[PET-OMat-S (machine-learned potential)] W2V (No. 12): cell volume per atom = 15 A^3/atom